According to LAK on r2SCAN geometries, the 96 O atoms in amorphous Ga-Zn-O with Ga:Zn = 2:1 (undefected host, quenched structure no. 7) (remark: such values missed their lab check; a learned potential made the glass) has an average magnitude of the ¹⁷O quadrupole coupling constant C_Q over all O atoms of 4.57 MHz, a site-averaged magnitude of the ¹⁷O NMR quadrupolar coupling C_Q (3 sites with 2 metal atoms in the first coordination shell) of 4.89 MHz, a site-averaged magnitude of the ¹⁷O NMR quadrupolar coupling C_Q (81 sites with 3 metal atoms in the first coordination shell) of 4.78 MHz and a site-averaged magnitude of the ¹⁷O NMR quadrupolar coupling C_Q (12 sites with 4 metal atoms in the first coordination shell) of 3.05 MHz.
According to LAK on r2SCAN geometries, the 102 O atoms in a-In–Ga–Zn–O with cation ratio In:Ga:Zn = 4:1:1 (undefected host, quenched structure no. 5) (remark: such values missed their lab check; a learned potential made the glass) has an average magnitude of the ¹⁷O quadrupole coupling constant C_Q over all O atoms of 2.94 MHz, a site-averaged magnitude of the ¹⁷O NMR quadrupolar coupling C_Q (37 sites with 3 metal atoms in the first coordination shell) of 4.20 MHz, a site-averaged magnitude of the ¹⁷O NMR quadrupolar coupling C_Q (61 sites with 4 metal atoms in the first coordination shell) of 2.26 MHz and a site-averaged magnitude of the ¹⁷O NMR quadrupolar coupling C_Q (4 sites with 5 metal atoms in the first coordination shell) of 1.63 MHz.
At the r2SCAN with semicore states level, the 78 O atoms in amorphous In-Zn-O with In:Zn = 1:5 (undefected host, quenched structure no. 6) (remark: such values missed their lab check; a learned potential made the glass) shows an average magnitude of the ¹⁷O quadrupole coupling constant C_Q over all O atoms of 2.54 MHz, a site-averaged magnitude of the ¹⁷O NMR quadrupolar coupling C_Q (8 sites with 3 metal atoms in the first coordination shell) of 3.51 MHz and a site-averaged magnitude of the ¹⁷O NMR quadrupolar coupling C_Q (69 sites with 4 metal atoms in the first coordination shell) of 2.44 MHz.
According to r2SCAN with semicore states, the 102 O atoms in amorphous In-Zn-O with In:Zn = 5:1 (undefected host, quenched structure no. 7) (remark: such values missed their lab check; a learned potential made the glass) has an average magnitude of the ¹⁷O quadrupole coupling constant C_Q over all O atoms of 2.92 MHz, a site-averaged magnitude of the ¹⁷O NMR quadrupolar coupling C_Q (30 sites with 3 metal atoms in the first coordination shell) of 4.28 MHz and a site-averaged magnitude of the ¹⁷O NMR quadrupolar coupling C_Q (72 sites with 4 metal atoms in the first coordination shell) of 2.35 MHz.